formula  space group  case  method  computed energy band gap [eV]
As1 B4 N1 P2  Pmm2, no. 25  at 3 GPa  HSEsol  0.00
WTi$_{3}$O$_{8}$ (tungsten titanium oxide)  Immm, no. 71  -  HSE06 hybrid DFT  0.00
Al1 Ca1 Ga1 Se3 Te1  P1, no. 1  -  HSE06 hybrid DFT  3.01
Pd3GeSe5  R3  -  LAK  0.00
V$_{4}$Al intermetallic  Fmmm, no. 69  lattice parameters set to Nb$_{4}$Al values  vdW-DF2  0.00
C$_{26}$H$_{8}$F$_{4}$N$_{4}$S$_{2}$  P2$_{1}$/c, no. 14  -  HSE06+D3  0.76
Ca2 Cl2 O1 S1  C2, no. 5  -  r2SCAN+D3(BJ)  2.36
Rb3SbF6  R3  +2% biaxial strain in the (0001) plane  DSH  8.43